First-principles data

[RPBE + dilute-defect thermodynamics] Al6Re intermetallic in Cmcm, 0.2 at% Re above stoichiometry (remark: the same calculation in r2SCAN missed its lab check on diffusion in compounds; a lower path may exist; may not be converged with the cell's size): Q_eff for Re vacancy-mediated diffusion, ∥ b, 300 °C (E_f + E_m) = 6.58 eV